Calculated properties

optB88-vdW//r2SCAN+rVV10 predicts that the reaction O-H* + HfCp2Me2 → O-Hf(C5H5)Me2* + CpH (HfCp2Me2 = bis(cyclopentadienyl)dimethylhafnium) at a full inhibitor layer of aniline (bound by aniline + OH* → C6H6N* + H2O; 4.2 per nm²) on amorphous HfO2 surface with an OH density of 6.7 nm⁻² (1.19 nm² supercell) (remark: not checked against measurements; from a constrained structure, not a true saddle; one patch of a glass that a learned potential made) has a transition-state energy (relative to the separated reactants) of 5.05 eV, an activation barrier (from the adsorbed state) of 5.90 eV and a shift of the transition-state energy by the inhibitor (inhibited less uninhibited surface, each at its best site) of 5.14 eV.

rev-vdW-DF2 predicts that C2H2/Al3Sc(111) with mixed Al/Sc termination (remark: this method missed its lab check on binding energies) has a harmonic free energy of adsorption at 10 Pa (200 °C) of -1.12 eV, a harmonic free energy of adsorption at 10 Pa (300 °C) of -0.86 eV and a harmonic free energy of adsorption at 10 Pa (400 °C) of -0.61 eV.

rev-vdW-DF2//r2SCAN+rVV10 gives the reaction Y(CH3)* + F* + Al(CH3)3(g) → Y(CH3)2* + AlF(CH3)2(g) at a top Y atom (originally bonded to 8 F) on YF3(010) surface (1.66 nm² surface cell) (remark: not checked against measurements) a reaction energy of the ligand's uptake of 0.82 eV.

LDA on PBEsol geometries gives randomly distributed substitutional H on N sites in hexagonal TaN (P-6m2, #187) (N-site fraction 12%, overall site fraction 5.9/100) a density of states at the Fermi level of 0.23 states/(eV atom).

B3LYP-D4/C-PCM gives the first intermediate in the aqueous oxidation of the Ga-As bond of Ga(OH)2(H2O)-AsH2 (a cluster model of GaAs) by H2O2 (3 further explicit waters, etchant at 1 mol/L, multistep oxidation; at this point: with the bond whole and no new group other than water on the metal after the oxidant has split) a Ga-As distance (bond to the leaving group) of 2.472 Å.

HISS predicts that Al on In's site with added H near the interface of amorphous Al2O3 on amorphous In3GaZn2O8 (0.1 Å into the amorphous Al2O3 from interface 1) (remark: one site in one model; its depth differs with its charge; not checked against measurements) has a binding energy (positive if bound) relative to a free H atom (charge +2 before and after) of 4.05 eV and a binding energy (positive if bound) relative to a free H atom (Fermi level at the VBM of amorphous In3GaZn2O8) of 5.68 eV.

r2SCAN+rVV10 predicts that hexafluoroacetylacetone (enol) adsorbed on bare Cu2O(111) (coverage 0.81 per nm², reacted: split into C5HO2F6 (on Cu) and H (on O), 1 O-H bond opened) (remark: not checked against measurements; other products may be lower) has a reactive adsorption energy from the gas (negative if exothermic) of -1.76 eV.

harmonic transition-state theory on rev-vdW-DF2 gives the reaction Ru(cymene)(chd)* → Ru(cyclo[C(CH(CH3)2)CHCHC(CH2)CHCH])(chd)* + H* on Ru(0001) precovered with 10.1 H per nm² (1.59 nm² cell, chd: 1,3-cyclohexadiene, cymene: p-cymene) (remark: this method missed its lab check on clean surfaces' barriers; the search may have missed a lower arrangement of the layer; may be too fast, as any rise to the separated fragments isn't counted) a log10 of the forward rate constant in s⁻¹ (200 °C) of 10.1, a log10 of the forward rate constant in s⁻¹ (300 °C) of 10.6 and a log10 of the forward rate constant in s⁻¹ (400 °C) of 11.0.

transition-state theory with Eckart tunneling on PW6B95-D3(BJ)//ωB97X-D3(BJ) gives the gas-phase reaction Ru(C2H5)Cp(CO)2 + Si(OH)(OSiH3)3 → RuCp(OH)(CO)2 + Si(OSiH3)3(CH2CH3) (second reactant: a molecular model of a lone silanol; surface modeled: silica) (remark: not checked against measurements) a log10 of the rate constant in cm³ molecule⁻¹ s⁻¹ (100 °C, high-pressure limit) of -49.0, a log10 of the rate constant in cm³ molecule⁻¹ s⁻¹ (200 °C, high-pressure limit) of -42.5, a log10 of the rate constant in cm³ molecule⁻¹ s⁻¹ (300 °C, high-pressure limit) of -38.2 and a log10 of the rate constant in cm³ molecule⁻¹ s⁻¹ (400 °C, high-pressure limit) of -35.1.

RPBE//rev-vdW-DF2 gives CH2NH on the Al-terminated (110) surface of Al3Ta (remark: the same calculation in rev-vdW-DF2 missed its lab check) an adsorption energy (negative if bound) of -0.81 eV and a formation energy (against CH4(g), NH3(g) and H2(g)) of 1.65 eV.

B3LYP-D4/C-PCM predicts that the third transition state in the aqueous cleavage of the Si-O bond of SiF3-OSiH3 (a cluster model of SiO2) by OH⁻ (3 further explicit waters, etchant at 1 mol/L, associative path; at this point: 2 H transfers) has a Si-O distance (bond to the leaving group) of 1.853 Å and a magnitude of the imaginary frequency of 562 cm-1.

CCSD(T)//ωB97X-D3(BJ) predicts that gaseous SiF(OH)2 (name: fluorodihydroxosilicon) (remark: not checked against measurements) has a vertical ionization energy of 8.95 eV, an adiabatic ionization energy of 7.41 eV, a vertical electron affinity of 0.97 eV, an adiabatic electron affinity of 1.66 eV and an anion vertical detachment energy of 2.65 eV.

r2SCAN+rVV10 gives wurtzite AlN with In on 25% of the cation sites, with the dopants filling adjacent basal planes in turn (stress-free, Al36In12N48 cell, single domain) (remark: not checked against measurements) a piezoelectric constant e33 of 1.17 C/m², a piezoelectric constant e31 of -0.51 C/m², a piezoelectric constant e15 of -0.43 C/m² and a piezoelectric constant e31,f of a clamped film of -0.83 C/m².

r2SCAN meta-GGA gives Ni substituting for Al at the coincidence interface of NiAl(110) with bcc Ta(110) (substituting on the most compressed Al site, one antisite atom per 0.70 nm², matched at 2:3 surface cells, rotated by 0°, Ta strained by 0.1% and 0.1%) (remark: not checked against measurements; an idealized interface, with no sites tried inside the Ta) a segregation energy from a substitutional site in bulk NiAl (negative if bound) of 0.06 eV.

CCSD(T)//PBE0-D3(BJ) gives the gas-phase reaction WEt6 → WHEt5 + C2H4 (remark: not checked against measurements) a reaction enthalpy at 298 K of 65.5 kJ/mol.

RPBE predicts that Al grown pseudomorphically on Ta(110) (remark: the same calculation in r2SCAN+rVV10 missed its lab check on wetting) has an energy per atom to add monolayer 1 from the unstrained bulk metal (negative if it wets) of -0.71 eV, an energy per atom to add monolayer 2 from the unstrained bulk metal of -0.11 eV, an energy per atom to add monolayer 3 from the unstrained bulk metal of 0.05 eV, a change in surface energy from the first monolayer, against the bulk metal of -1.44 J/m², a binding energy per atom of the first monolayer against free atoms (positive if bound) of 3.87 eV and an energy per atom to bury the first monolayer under the substrate's top layer of 0.62 eV.

r2SCAN meta-GGA gives Ag at the Mo(001)/TiN(001) coincidence interface (optimal segregation site, A = 0.79 nm² per solute, coincidence lattice of 8:9 surface meshes, azimuthal rotation 45°, TiN strained by -0.7% and -0.7%) (remark: an idealized interface, with no sites tried inside the TiN) a shortest Ag-Ti distance from the solute of 2.63 Å, a shortest Ag-Mo distance from the solute of 2.74 Å, a shortest Ag-N distance from the solute of 3.32 Å, a Bader charge of the Ag solute of -0.82 e and a Voronoi volume of the Ag solute of 16.5 Å³.

HSE06 hybrid DFT gives fluorine interstitial (F_i) in a-In-Ga-Zn-O with In:Ga:Zn = 1:2:1 (at a site where it rests at charge -1 as a fluoride ion, with F bonded to Ga at 1.97 Å, Zn at 2.11 Å, In at 2.45 Å, Fermi level at the conduction band minimum, against ½F2) (remark: a learned potential made the glass; not checked against measurements; one site in one model) a formation energy (charge -1) of -2.93 eV.

HSE06 hybrid DFT gives a rhodium substitutional on tantalum (Rh(Ta)) in B-Ta2O5 (remark: this charge state isn't settled) a distance from the Rh atom to its nearest neighbour, O (charge +3) of 1.76 Å, a displacement of the Rh atom from the lattice site (charge +3) of 0.15 Å, a distance from the Rh atom to its nearest neighbour, O (charge +2) of 1.77 Å, a displacement of the Rh atom from the lattice site (charge +2) of 0.18 Å, a distance from the Rh atom to its nearest neighbour, O (charge +1) of 1.76 Å and a displacement of the Rh atom from the lattice site (charge +1) of 0.14 Å.

r2SCAN-D4//ωB97X-D3(BJ) gives the gas-phase dissociative electron attachment e⁻ + Ga(C5Me5) → Ga⁻ + C5Me5 (remark: not checked against measurements; an atom's spin-orbit lowering may be too small) a thermochemical threshold energy at 0 K of 2.86 eV.

scalar-relativistic ωB97M-V predicts that an isolated system of one neutral fluorine atom and one neutral krypton atom (state: lowest found, energy reference: free atoms) (remark: not checked against measurements) has an interaction energy (0.15 Å apart) of 10738.7 eV, an interaction energy (0.2 Å apart) of 6250.1 eV, an interaction energy (0.25 Å apart) of 4000.3 eV, an interaction energy (0.3 Å apart) of 2636.0 eV, an interaction energy (0.35 Å apart) of 1794.2 eV and an interaction energy (0.4 Å apart) of 1260.8 eV.

rev-vdW-DF2 gives Mg substituting for one Al atom in the first atomic layer of Al-terminated γ-TiAl(110) (reference cell for Miller indices: 4 atoms) a height of Mg above the clean surface's top atoms of 0.41 Å, a displacement of Mg from the lattice site of 0.41 Å, a distance from Mg to the nearest Al of 2.90 Å, a distance from Mg to the nearest Ti of 3.03 Å, a Bader charge of Mg of 1.11 e and a largest displacement of a host atom of 0.07 Å.

ωB97X-D3(BJ) predicts that gaseous InH(OEt) (name: ethoxohydridoindium) has a In-H distance (center to ligand) of 1.757 Å, a In-O distance of 1.998 Å and a H-In-O angle of 112 degrees.

PBE0-D3(BJ)/SMD//B3LYP-D4 gives the aqueous oxidation of the In-As bond of In(OH)2(H2O)-AsH2 (a cluster model of InAs) by H2O2 (3 further explicit waters, etchant at 1 mol/L, multistep oxidation) (remark: this method missed its lab check; includes the metal's uptake of water; the metal may hold too few waters) a Gibbs energy of the reactant complex relative to the separated reactants (25 °C) of -20.2 kJ/mol, a Gibbs energy of the first transition state relative to the separated reactants (As-O forms, O-O breaks and 2 H transfers, 25 °C) of 86.0 kJ/mol, a Gibbs energy of the first intermediate relative to the separated reactants (with the bond whole and no new group other than water on the metal after the oxidant has split, 25 °C) of -247.0 kJ/mol, a Gibbs energy of the second transition state relative to the separated reactants (2 H transfers, 25 °C) of -244.0 kJ/mol, a Gibbs energy of the second intermediate relative to the separated reactants (with the bond whole and no new group other than water on the metal after the oxidant has split, 25 °C) of -262.0 kJ/mol and a Gibbs energy of the third transition state relative to the separated reactants (In-As breaks, 25 °C) of -232.6 kJ/mol.

r2SCAN-D4//ωB97X-D3(BJ) predicts that the gas-phase ion-pair formation e⁻ + TaCl5(NH3) → TaCl5⁻ + NH3⁺ + e⁻ (remark: not checked against measurements) has a thermochemical threshold energy at 0 K of 8.75 eV.

scalar-relativistic ωB97M-V gives an isolated system of one neutral bromine atom and one neutral xenon atom (lowest-lying state found, central collision (b = 0), energy in the centre-of-mass frame) (remark: not checked against measurements) a distance of closest approach (at 1000 eV) of 0.689 Å and a distance of closest approach (at 3000 eV) of 0.4828 Å.

r2SCAN with semicore states predicts that a Zn atom (bonded to 4 O at 1.97 to 2.04 Å) in amorphous In-Ga-Zn oxide (In:Ga:Zn = 1:1:4) (defect-free, quenched sample 3) (remark: such values missed their lab check; a learned potential made the glass; the sign means little, as η is near 1) has a quadrupole coupling C_Q of ⁶⁷Zn of -12.4 MHz.

DFT (PBEsol) predicts that rock-salt MgO with 4 Be for Mg in 16 formula units (one quasi-random cell, (001) film clamped to the lattice of NbN, space group P1) (remark: not checked against measurements; the rock-salt cell is far from its ideal form) has a strain energy relative to the stress-free cell of 47.3 meV per formula unit, a mean in-plane stress (positive if tensile) of 2.1 GPa and an imposed biaxial strain (positive if tensile) of 4.94 %.

BEEF-vdW + harmonic transition-state theory on rescaled rev-vdW-DF2 geometries and vibrations gives inward diffusion of H at the Nb(110) surface (1.6 H atoms/nm², from its most stable site on the surface to that up to 2.15 Å deep, no tunneling) a log10 of the rate constant in s⁻¹ (200 °C) of 2.7, a log10 of the rate constant in s⁻¹ (300 °C) of 4.5 and a log10 of the rate constant in s⁻¹ (400 °C) of 5.8.

scalar-relativistic r2SCAN gives an isolated pair of neutral H and Nb atoms (lowest electronic state found, spin-unrestricted) an expectation value of S² (0.6 Å apart) of 6.00, an expectation value of S² (0.7 Å apart) of 6.00, an expectation value of S² (0.8 Å apart) of 6.00, an expectation value of S² (0.9 Å apart) of 6.00, an expectation value of S² (1 Å apart) of 6.00 and an expectation value of S² (1.1 Å apart) of 6.00.

ωB97M-V//PBE0-D3(BJ) gives gaseous MoO an energy of the broken-symmetry triplet relative to the quintet of 26.1 kJ/mol and an energy of the broken-symmetry singlet relative to the quintet of 52.5 kJ/mol.

r2SCAN-D4/SMD//B3LYP-D4 predicts that hydrolytic cleavage of the silicon–oxygen bond of the SiO2 model compound Si(OSiH3)F2-OSiH3 facilitated by aqueous NH3 (associative alternative to the lowest reaction path identified, at 1 M etchant with 3 more explicit waters) (remark: this method missed its lab check) has a Gibbs energy barrier at 25 °C (largest rise from the reactants or any minimum reached first) of 56.0 kJ/mol.